Calculated properties

Within r2SCAN+rVV10, a shorted capacitor of polar (Pca21) Hf0.5Zr0.5O2 (001) between Ti-ended TiN(111) electrodes (8 cation planes thick, ordered alloy, rock-salt TiN strained to fit the film, abrupt single-domain model, polarization counted from cubic fluorite, with 1/2 F added for each outermost cation at its top interface, polarized away from the top interface, planes counted from the interface that the polarization points away from) (remark: not checked against measurements) is found to have an out-of-plane polar cation-anion offset in cation plane 2 of 0.27 Å, an out-of-plane polar cation-anion offset in cation plane 3 of 0.28 Å, an out-of-plane polar cation-anion offset in cation plane 4 of 0.28 Å, an out-of-plane polar cation-anion offset in cation plane 5 of 0.28 Å, an out-of-plane polar cation-anion offset in cation plane 6 of 0.27 Å and an out-of-plane polar cation-anion offset in cation plane 7 of 0.19 Å.
The reaction RuO4 → RuO3* + O* at a full inhibitor layer of iodoethane (bound by EtI → C2H5* + I*; 2.7 per nm²), less one molecule per cell, on clean Cu(111) (1.48 nm² cell, gas at 10 Pa) was studied in transition-state theory on r2SCAN+rVV10 (remark: not checked against measurements; with estimated vibrations), where its Arrhenius activation energy of the reaction from the adsorbed state (250 °C) equals 0.73 eV, its log10 of the prefactor of the reaction from the adsorbed state in s⁻¹ (250 °C) equals 13.2, its log10 of the rate constant of the reaction from the adsorbed state in s⁻¹ (250 °C) equals 6.2, its log10 of the reverse rate constant in s⁻¹ (250 °C) equals 10.6 and its log10 of the forward rate per site in s⁻¹, ignoring the reverse reaction (250 °C) equals 4.2.
The reaction O-H* + Si2H6 → O-SiH3* + SiH4 on amorphous SiO2 with 4.1 OH per nm² (1.45 nm² cell, gas at 10 Pa) was studied in transition-state theory on ωB97M-V//r2SCAN+rVV10 (remark: r2SCAN+rVV10 missed its lab check on sticking probabilities; a higher saddle may lie on the way; an unconfirmed saddle; one patch of a glass that a learned potential made; the slab has a lower form; with estimated vibrations), where its log10 of the rate constant of the reaction from the adsorbed state in s⁻¹ (250 °C) equals -6.8.
Within r2SCAN+rVV10, single Al atom on suspended single-layer GaS with one V_S in the top face (at its deepest site) (remark: a lower state that displaces an atom of the sheet isn't counted) is found to have a height above the sheet's mid-plane of 0.42 Å, a Bader charge of Al of 1.75 e, a Hirshfeld moment of Al of 0.18 μB, a net spin moment of 1 μB, a shortest Al-Ga distance of 2.39 Å and a shortest Al-S distance of 2.40 Å.
(cyclopentadienyl)trimethoxohafnium adsorbed on AlN(0001) with a mixed 3:1 NH2:NH3 termination, one group on every top Al atom (1.00 nm² cell) was studied in optB88-vdW//r2SCAN+rVV10 (remark: not checked against measurements; the polar slab has an unscreened field), where its molecular adsorption energy (negative if bound) equals -0.92 eV.
the formation of Mo(NH2)(OH)Cl3 from MoOCl3 and NH3 via gas-phase addition was studied in transition-state theory with Eckart tunneling on CCSD(T)//ωB97X-D3(BJ) (remark: not checked against measurements; may be far slower at low pressure; the pair may be trapped as a complex; its basis overbinds saddles with such heavy atoms, so the barrier is probably too low), where its log10 of the rate constant in cm³ molecule⁻¹ s⁻¹ (100 °C, high-pressure limit) equals -29.2, its log10 of the rate constant in cm³ molecule⁻¹ s⁻¹ (200 °C, high-pressure limit) equals -26.2, its log10 of the rate constant in cm³ molecule⁻¹ s⁻¹ (300 °C, high-pressure limit) equals -24.1 and its log10 of the rate constant in cm³ molecule⁻¹ s⁻¹ (400 °C, high-pressure limit) equals -22.6.
A surface W atom (bonded to 10 W, and to 2 C of the adsorbate; level with the adsorbate-free surface's top heavy atom) beside intact adsorbed hexafluoroacetylacetone (enol) on clean W(110) (coverage 0.88 per nm²) was studied in PBEsol ΔSCF on r2SCAN+rVV10 geometries (remark: its lab check passed, but had no case like this), where its core-level W 4f7/2 binding energy (from the Fermi level, calibrated to one measured line) equals 31.02 eV and its core-level W 4f7/2 binding-energy shift (relative to the substrate's own line) equals -0.37 eV.
Within HSE06, the Zr vacancy in zircon-type ZrSiO4 (in its lowest form at each charge) (remark: a doubtful state; not checked against measurements) is found to have a lowest principal value of the elastic dipole (positive if it expands the crystal) (charge -4, Fermi level at the valence band top) of 18.1 eV, a middle principal value of the elastic dipole (positive if it expands the crystal) (charge -4, Fermi level at the valence band top) of 18.1 eV and a highest principal value of the elastic dipole (positive if it expands the crystal) (charge -4, Fermi level at the valence band top) of 27.4 eV.
Within PBE0-D3(BJ), the gas-phase reaction IrCp(CO)2 + NH3 → Ir(NH2)(CO)2 + CpH (remark: not checked against measurements) is found to have a reaction enthalpy at 298 K of 153.7 kJ/mol and a reaction entropy at 298 K and 1 bar of 24 J/(mol K).
Within HSE06//r2SCAN+rVV10, the reaction H(surface) + 1/2 F2(g) → F(surface) + 1/2 H2(g) on 4H-SiC(0001), with one H on each top Si atom, after replacing 1.0 H per nm² by F (0.98 nm² cell) (remark: r2SCAN+rVV10 missed its lab check on metals; on the hexagonally stacked one of this polytype's two terraces) is found to have a mean reaction energy (from zero up to this coverage) of -4.07 eV.
gaseous BH2(CF3) (name: (trifluoromethyl)borane) was studied in ωB97M-V//ωB97X-D3(BJ), where its F 2p share of the orbital emptied by vertical ionization equals 46 %, its B 2p share of the orbital emptied by vertical ionization equals 23 %, its C 2p share of the orbital emptied by vertical ionization equals 12 %, its H 1s share of the orbital emptied by vertical ionization equals 10 %, its C 2s share of the orbital emptied by vertical ionization equals 5 % and its share of the orbital emptied by vertical ionization that lies outside the free atoms' occupied shells equals 6 %.
The Ti vacancy in Al2 Ti1 [#65] (with the a axis shorter than b) was studied in r2SCAN + transition-state theory with r2SCAN vibrations (remark: this method missed its lab check on diffusion in compounds; a lower path may exist; uses lower magnetic states in which it wasn't relaxed), where its log10 of the defect's own diffusion coefficient in cm²/s at 300 °C (along c) equals -30.1.